Q: What does HSE06 on r2SCAN geometries give for an O atom (bonded to 4 In; 3.66 Å from the defect) at an O vacancy holding one H (charge -1; as H on metal; the missing O was bonded to 4 In; nearest metals In at 1.9 Å, In at 1.9 Å, In at 2.2 Å, In at 2.7 Å and In at 3.9 Å) in In-Ga-Zn oxide (amorphous, 4:1:1 metal atomic ratio) (remark: such values missed their lab check; a learned potential made the glass; it may ionize in a larger cell; metals trap two of the electrons, and in HSE06 such forms are almost never as stable as charge +1; the sign means little, as η is near 1)?
A: The ¹⁷O quadrupole coupling C_Q (eQV_zz/h) is 1.87 MHz.

Q: What does HSE06 on r2SCAN geometries give for an O atom (bonded to 3 In; 3.44 Å from the defect) at an O vacancy (charge 0; the missing O was bonded to 3 In; nearest metals In at 1.7 Å, In at 2.1 Å, In at 3.4 Å, In at 3.6 Å and In at 3.8 Å) in a-In-Zn-O (cation ratio In:Zn = 2:1) (remark: such values missed their lab check; a learned potential made the glass; it may ionize in a larger cell)?
A: The ¹⁷O quadrupole coupling C_Q (eQV_zz/h) is 4.69 MHz.

Task: estimate the HSE06 result for lithium in an interstitial position adjacent to a silicon substitutional on hafnium in m-HfO₂ (charge state 0, total spin 1/2, approximate point group C1) (remark: this charge is never the stable one).
Answer: spin population summed over all Hf atoms 0.03 electrons, spin population summed over all Li atoms 0.12 electrons, spin population summed over all O atoms 0.32 electrons and spin population summed over all Si atoms 0.53 electrons

Q: What does DD-r2SCAN give for B on Si's site next to Mg on Si's site in 4H-SiC in P63mc (on the quasi-cubic site of Si and the quasi-cubic site of Si, net spin 2 μB at charge +1 and 3 μB at charge 0) (remark: the spin is unsure)?
A: The (+/0) defect level above the top of the valence band is 0.30 eV and the (+/0) defect level below the bottom of the conduction band is 3.21 eV.

Q: What does harmonic transition-state theory on RPBE//rev-vdW-DF2 give for the reaction Rh(Me-amd)(CO)2* → Rh(CH3NC(CH3)NCH2)(CO)2* + H* on Rh(111) precovered with 10.2 O per nm² (1.57 nm² cell, Me-amd: N,N'-dimethylacetamidinate) (remark: may be too fast, as any rise to the separated fragments isn't counted; the reactant is unbound in this method, so this means little)?
A: The log10 of the forward rate coefficient in s⁻¹ at 200 °C is 13.0, the log10 of the forward rate coefficient in s⁻¹ at 300 °C is 13.1 and the log10 of the forward rate coefficient in s⁻¹ at 400 °C is 13.1.

Q: What does optB86b-vdW on r2SCAN geometries give for W migration by the interstitial mechanism in HfC in Fm-3m (remark: not checked against measurements)?
A: The E_m (3D) is 0.99 eV and the dissolution energy of W at the rate-limiting saddle point (reference: bulk tungsten) is 11.11 eV.

Q: What does HSE06 on r2SCAN geometries give for an In atom (bonded to 5 O; 3.35 Å from the defect) at interstitial H (charge -1; as H on metal; nearest metals In at 1.8 Å, In at 2.1 Å, In at 2.8 Å, In at 3.1 Å and In at 3.2 Å) in a-In-Zn-O (cation ratio In:Zn = 5:1) (remark: such values missed their lab check, which had only other elements; a learned potential made the glass; usually not the lowest form at this charge)?
A: The C_Q (e²qQ/h) of ¹¹⁵In is -125 MHz.

Q: What does r2SCAN give for an O atom (bonded to 4 In; 3.96 Å from the defect) at an O vacancy (charge 0; the missing O was bonded to 4 In; nearest metals In at 1.7 Å, In at 2.0 Å, In at 2.3 Å, In at 2.7 Å and In at 3.4 Å) in In₂O₃ in the amorphous phase (remark: such values missed their lab check; a learned potential made the glass)?
A: The ¹⁷O quadrupole coupling C_Q (eQV_zz/h) is -2.61 MHz and the quadrupole asymmetry parameter η is 0.56.